DFT results

compound  case  theory  remark  result
the reaction AlH(CH3)2* → AlH(CH3)* + CH3* on Al/Rh-terminated RhAl(110) precovered with 3.0 CH2CHCH2 per nm²  1.01 nm² cell  RPBE//rev-vdW-DF2  this method puts whole depositions too far uphill  ΔE of reaction with adsorbates at infinite separation -0.05 eV
amorphous In2O3  O atom (bonded to 3 In; 3.88 Å from the defect) at an O vacancy holding two H (charge +2; as one H on metal and a hydroxyl; the missing O was bonded to 4 In; nearest metals In at 2.0 Å, In at 2.3 Å, In at 2.4 Å, In at 2.9 Å and In at 4.0 Å)  r2SCAN  such values missed their lab check; a learned potential made the glass  ¹⁷O C_Q 5.34 MHz; electric field gradient asymmetry parameter 0.62
crystalline BAs (F-43m) containing 3.12 Si_B impurities per hundred B sites (1.1×10²¹ cm⁻³)  periodic dopants in the neutral charge state, lattice vectors of the r2SCAN-relaxed undoped host, spin-orbit effects omitted  TASK on r2SCAN geometries  not checked against measurements  EF − E_CBM 0.305 eV
substitutional C on an O site near the amorphous SiO2/amorphous InGaZnO4 interface  d_int = 1.2 Å (in a-SiO2, from interface #1)  HSE06  one site in one model; a metastable level; a nearby site is lower; a lower state of another sort isn't counted; includes a wider rearrangement of the stack; this method missed its lab check  Fermi level above the amorphous InGaZnO4 VBM at which charge states +3 and +2 have equal formation energy 0.94 eV